DFT results

SrCaPb (Pnma) (element: Sr) was studied in a learned potential, harmonic, on a structure that the potential relaxed and DFT didn't, where its lowest Γ-point optical phonon frequency from a machine-learned potential (negative if imaginary) equals 50 1/cm, its highest Γ-point phonon frequency without LO-TO splitting (machine-learning potential) equals 189 1/cm, its phonon ω_min over cell-doubling q (ML potential, < 0 if imaginary) equals 32 1/cm, its largest imaginary phonon frequency from a machine-learning potential (given as negative, 0 if none) equals 0 1/cm, its upper limit of the phonon spectrum predicted by an ML potential equals 195 1/cm and its average vibrational frequency calculated with a machine-learned force field equals 105 1/cm.